ferroelectric LiTaO₃ in R3c, rhombohedral, Pt incorporated on the Li sublattice (Pt_Li) by DD-RSH-CAM (remark: a further charge may be stable; the carriers may be the host's own; a charge may not be stable) → most positive thermodynamically stable charge state 6 e
ferroelectric orthorhombic HfO₂, Zr incorporated on the Hf sublattice adjacent to La incorporated on the Hf sublattice (Zr_Hf–La_Hf), charge 0, spin 1/2, about C1 symmetry, nucleus: O with 3 Hf at 2.11 to 2.24 Å and 1 La at 2.43 Å, 4.66 Å from the atom with the most spin by DD-PBE0 on HSE06 geometries (remark: a lower, rearranged state exists; the electron may be partly the host's own) → ¹⁷O isotropic hyperfine coupling constant -3.61 MHz, axial component of the ¹⁷O hyperfine tensor, (A∥ − A_iso)/2 -3.11 MHz, ¹⁷O nuclear quadrupole coupling e²Qq/h -1.58 MHz, net spin within the atom's Voronoi cell 0.018 electrons
beta-ZrF₄ (100), reaction Zr* + 4 F* + 3 CH3COOH(g) → Zr vacancy + ZrF(CH3COO)3(g) + 3 HF(g) at a top Zr atom (originally bonded to 6 F), 1.54 nm² surface cell by HSE06-D3(BJ)//r2SCAN+rVV10 (remark: r2SCAN+rVV10 missed its lab check on which materials etch) → ΔE_overall per atom removed 3.40 eV
lone Zr adatom on stepped Ru(0001) at the B step (triangular microfacet) by transition-state theory on PBEsol (remark: the same calculation in r2SCAN+rVV10 missed its lab check on barriers) → terrace site-to-site jump frequency per path at 25 °C 1.1e+06 s⁻¹, terrace site-to-site jump frequency per path at 100 °C 2.1e+07 s⁻¹, terrace site-to-site jump frequency per path at 250 °C 6.2e+08 s⁻¹, terrace site-to-site jump frequency per path at 400 °C 4.1e+09 s⁻¹
W diffusion along the Σ3 (110) twist grain boundary in bcc Mo by r2SCAN meta-GGA (remark: this method missed its lab check) → substitutional W energy relative to the most stable W site there 0.00 eV, E(W_Mo + V_Mo pair) − E(most stable W state there) 2.72 eV
amorphous InGaZnO_x (In/Ga/Zn molar ratio 1/4/1), Ga atom (neighbours O at 1.82, 1.84, 1.84 and 1.84 Å; nearest metal In at 2.97 Å; 4.52 Å from the defect) at an O vacancy (charge +1; the missing O was bonded to 2 Ga and 1 Zn; nearest metals Ga at 1.7 Å, Zn at 1.7 Å, Ga at 2.9 Å, Ga at 3.1 Å and Ga at 3.3 Å) by HSE06 on r2SCAN geometries (remark: a learned potential made the glass; this form is never the stable one in HSE06) → l = 0 component of the spin population in the atom's PAW augmentation sphere 0.003 electrons, p-orbital spin population in the atom's PAW sphere 0.003 electrons, d spin density integrated over the atom's PAW sphere 0.001 electrons
otherwise clean InN(101̄0) surface, reaction Al(CH3)2* → AlCH3* + CH3* (decomposition of an adsorbed fragment; the group's CH3 moves to a surface In atom that is three or more bonds from its site, and its Al atom bonds to a surface N atom that is two bonds from its site) at two bonded surface atoms (In-H and N-Al(CH3)2), 1.61 nm² surface cell by rev-vdW-DF2//r2SCAN+rVV10 (remark: not checked against measurements; the initial surface has a lower form) → reaction energy -0.44 eV, ΔE to the best-site product found -0.92 eV
a single Pt adatom on W(110) under 1.5% of biaxial compression by RPBE (remark: the same calculation in r2SCAN+rVV10 missed its lab check on metal adatoms) → adsorption energy relative to the free atom (negative = bound) -5.913 eV
anatase TiO2 in I41/amd, Co on Ti's site, charge +2, spin 3/2, about C1 symmetry, nucleus: O with 1 Co at 1.76 Å and 2 Ti at 2.02 to 2.08 Å, 1.76 Å from the atom with the most spin by DD-PBE0 on HSE06 geometries (remark: a lower, rearranged state exists) → ¹⁷O isotropic hyperfine coupling constant -6.44 MHz, axial component of the ¹⁷O hyperfine tensor, (A∥ − A_iso)/2 -14.9 MHz, ¹⁷O nuclear quadrupole coupling e²Qq/h -3.78 MHz, net spin within the atom's Voronoi cell 0.243 electrons
bare (101̄0) β-Si₃N₄, Cl atom (bonded to Si of the surface) of reacted SiH2Cl2 (split into ClH2Si (on N) and Cl (on Si)), adsorbed at a surface density of 0.76 × 10¹⁴ per cm² by r2SCAN on r2SCAN+rVV10 geometries (remark: other products may be lower) → Bader charge on Cl in the ground state -0.76 e, Bader charge on Cl in the core-hole state, including the charge of the hole 0.02 e, increase in the adsorbate's Bader electron population with the core hole (an overestimate of the charge transfer) 0.21
m-ZrO₂, Ga incorporated on the Zr sublattice (Ga_Zr), total magnetic moment 2 μB for q = +1 and 1 μB for q = 0, metastable configuration at q = +1 by DD-r2SCAN (remark: the same atoms are lower as another defect) → mass-weighted lattice relaxation ΔQ between the +1 and 0 charge states 2.70 amu^½ Å, max. atomic displacement, +1/0 0.16 Å
fluorine outdiffusion at the iridium (111) surface, the most weakly bound atom of an adsorbed layer of 10.3 F atoms/nm² (6 per cell), with the others left on the surface, from its most stable site 2.15 to 4.3 Å deep to that on the surface by rev-vdW-DF2 (remark: not checked against measurements; the saddle leads to a state with a displaced host atom; not the effective barrier, as the route passes a lower minimum that would trap the atom) → saddle-point energy relative to the initial site, ZPE not included 0.02 eV